First-principles data

We ran PET-OMat-S+D3(BJ) (machine-learned potential) on rhombohedral GeBiTe₃ (No. 148) and found that its elastic constant C44 is 14.55 GPa and its Hill-averaged Poisson ratio is 0.276.